| formula | space group | system | functional | remark | result | lab value |
|---|---|---|---|---|---|---|
| awaruite (FeNi$_{3}$) | - | - | r2SCAN | doubtful: it includes the strain energy of another functional's geometry | ΔE relative to R$\bar{3}$m -119.5 meV per atom | - |
| Al$_{2}$InScN$_{4}$ | #156 | (10$\bar{1}$0) in-plane biaxial strain of -3% | HSE06 | - | calculated band gap 2.71 eV | - |
| TiSTe | - | atomically thin sheet, uniaxially strained by +2% along a shortest lattice vector | BLYP | - | energy difference ΔE with respect to the unstrained lattice 2.707 meV per atom; σ$_{2D}$ (uniaxial, tensile positive) 1.053 N/m | - |
| Cd$_{4}$N$_{6}$ICl | #5 | - | r2SCAN | - | ρ 6.533 g/cm^3; mean nearest-neighbor separation 1.970 Å; a 7.507 Å; b 8.220 Å; lattice constant c 5.781 Å; ∠(a, c) of the conventional cell 97.33 ° | - |
| B$_{2}$NP | #187 | at p = 1 GPa | PBE+D3(BJ) | - | electron band mass 0.10 mₑ | - |
| SnSiO$_{4}$ | #65 | sheared by +6.75% between the [001] and [010] axes | LDA | - | electron band mass 0.29 mₑ | - |
| TiZrSiGe | #47 | - | PET-OMat-S (machine-learned potential) | - | wavenumber of the lowest-lying optical phonon at the Brillouin zone centre (negative if imaginary) -32.85 1/cm | - |
| Zr$_{3}$HfO$_{8}$ | #115 | - | r2SCAN | doubtful | harmonic mean of the directional hole effective masses 1.587 mₑ | - |
| Zn$_{2}$HgO$_{3}$ | #156 | - | MACE-MPA-0 (machine-learned potential) | - | volume per atom 14.2 Å³ per atom | - |
| Al$_{4}$GaYN$_{6}$ | #8 | - | PET-OMAD-S+D3(BJ) (machine-learned potential) | - | volume per atom 11.5 Å³ per atom | - |
| ZrMg$_{2}$SiO$_{6}$ | #146 | - | MACE-MPA-0 (machine-learned potential) | - | incompressibility 141 GPa | - |
| Ga$_{2}$B$_{2}$N$_{3}$As | #25 | at p = 4 GPa | rev-vdW-DF2 | - | calculated E$_{g}$^dir 1.181 eV | - |
| MgC$_{2}$ | #139 | - | r2SCAN | - | volume per atom 12.2 Å³ per atom | - |
| NiCoSi$_{4}$ | #166 | (10$\bar{1}$0) in-plane biaxial strain of +3% | PBE | - | volume per atom 13.5 Å³ per atom | - |
| calcite-type VBO3 | R-3c | - | r2SCAN | - | largest single-site spin moment (m$_{max}$) 1.904 μB | - |
| HfLa$_{2}$SrO$_{6}$ | #14 | - | LDA | doubtful | electron band mass 2.05 mₑ | - |
| MnZnO2 | Pmc21 | - | optB88-vdW | - | largest single-site spin moment (m$_{max}$) 4.523 μB | - |
| SnZrSr$_{2}$O$_{6}$ | #25 | - | SevenNet-l3i5 (machine-learned potential) | - | volume per atom 14.4 Å³ per atom | - |
| TiAs | #194 | (0001) in-plane biaxial strain of +1% | PBE | - | a 3.687 Å; lattice constant c 11.99 Å; ρ 5.778 g/cm^3; mean nearest-neighbor separation 2.577 Å; smallest first-neighbour distance of arsenic 2.550 Å; largest As–ligand distance in the first coordination shell 2.659 Å | unstrained TiAs (B_i, P63/mmc): a = 3.64, c = 12.05 Å |
| Ni$_{2}$Co$_{2}$As$_{3}$P | #25 | at p = 15 GPa | PBEsol | - | largest Ni–ligand distance in the first coordination shell 2.461 Å; volume strain ε$_{V}$ -6.937 % | - |
| hexagonal BN | - | (0001) in-plane biaxial strain of -1% | LDA | - | electron band mass 0.51 mₑ | - |
| Pb$_{4}$AsTe$_{2}$Br | #1 | Cm ordered phase | PBE | - | volume per atom 33.8 Å³ per atom | - |
| HfZrO4 | I-4m2 | on the lattice of HfTiO4 | PBE | - | mean nearest-neighbor separation 2.005 Å; average distance from the Zr site to its 6 nearest neighbors 2.043 Å | - |
| CdSnO3 | R32 | - | r2SCAN+D3(BJ) | doubtful | harmonic mean of the directional hole effective masses 1.645 mₑ | - |
| Sn$_{2}$HgPb$_{2}$Te$_{5}$ | #99 | at p = 2 GPa | LDA | - | volume per atom 28.8 Å³ per atom | - |
| rock-salt LaS | - | - | rSCAN | - | N(E) within ~0.2 eV of E$_{F}$ 0.547 states/eV per atom; average Fermi velocity 7.332 10⁵ m/s | - |
| Sn6C5Ge | P31m | - | r2SCAN | - | calculated E$_{g}$^dir 0.365 eV | - |
| ilmenite-type SnMgO$_{3}$ | - | - | WC | - | calculated E$_{g}$^dir 2.931 eV | - |
| CdAgN | #194 | cell parameters taken from AgZnN | PBE+D3(BJ) | - | N(E) within ~0.2 eV of E$_{F}$ 0.239 states/eV per atom | - |
| cubic Laves phase Zn$_{2}$Mg | - | - | PBE | - | DOS(E$_{F}$) 0.249 states/eV per atom | - |
| Ga$_{4}$In$_{4}$S$_{3}$Se$_{5}$ | #156 | sheared by +6.75% between the [1$\bar{1}$00] and [0001] axes | r2SCAN+D3(BJ) | doubtful: the cell's symmetry or starting geometry may have kept it from a lower structure | harmonic mean of the directional hole effective masses 0.335 mₑ | - |
| MoW$_{3}$Se$_{8}$ | #44 | (010) in-plane biaxial strain of +0.8% | GFN1-xTB (tight binding) | - | calculated E$_{g}$^dir 1.502 eV | - |